Simulation summary

| Compound | Symmetry | Method | Remark | Enthalpy of mixing ΔH_mix from the Imma end members TaVAl and NbVAl [meV atom⁻¹] |
|---|---|---|---|---|
| Al₂V₂NbTa | #44 | optB86b-vdW | doubtful: it includes the strain energy of another functional's geometry | 1.239 |